DFT results

According to r²SCAN+rVV10, Na2Cu2HfS4 (C2/m) has a shear modulus μ of 25 GPa and an elastic modulus (E) of 66 GPa.
At the r²SCAN+rVV10 level, Sb₂SeCl (R-3m) shows a shear modulus μ of 12 GPa and an elastic modulus (E) of 31 GPa.
At the r²SCAN+rVV10 level, GeSi₂Se₆ (C2/c) shows a shear modulus μ of 18 GPa and an elastic modulus (E) of 43 GPa.
According to DFT (r2SCAN), ErPdCu4 (F-43m) has a shear modulus μ of 48 GPa and an elastic modulus (E) of 128 GPa.